First-principles data

formula & space group & case & functional & result \\
\hline
monoclinic Pd$_4$Ni$_2$Co$_6$Fe$_3$ & Cm & Cm configuration, 67% heteroatomic pairs & PET-OMat-S (machine-learned potential) & cell volume per atom 12.4 Å³ per atom \\
PdLi8 & I4/mmm & - & MACE-MPA-0 (machine-learned potential) & min. optical phonon freq. at Γ (imag. as negative) 129.4 cm^-1 \\